dimer-reconstructed Si(100)-(2×1) surface with each dimer atom capped by one F, etch step (*Si)2(*SiF)Si• + IF5(g) → (*Si)2(*SiF)SiF + IF4(g) (the dangling bond taking F from IF5), in-plane supercell area: 1.18 nm2
functional: RPBE//r2SCAN+rVV10
remark: r2SCAN+rVV10 missed its lab check on barriers; semilocal DFT tends to lower or remove radicals' barriers
intrinsic barrier from the adsorbed state: 0.17 eV
transition-state energy vs. reactants at infinite separation: 0.34 eV
reverse reaction barrier with the products still adsorbed: 1.66 eV
maximum energy climb along the path through desorption, from any state to a later one: 0.34 eV

amorphous SiO2 surface with an OH density of 4.1 nm⁻², reaction O-SiPh(OMe)2* + H2O → O-SiPh(OH)(OMe)* + MeOH (co-reactant's ligand exchange; following O-H* + SiPh(OMe)3 → O-SiPh(OMe)2* + MeOH; the grafted Si is bonded to one O of the surface), 1.45 nm² simulation cell
functional: HSE06-D3(BJ)//r2SCAN+rVV10
remark: r2SCAN+rVV10 missed its lab check on barriers; a higher saddle may lie on the way; one patch of a glass that a learned potential made
forward reaction barrier from the adsorbed state: 1.24 eV
saddle-point energy relative to the separated reactants: 0.67 eV
reverse activation barrier measured from the adsorbed final state: 0.77 eV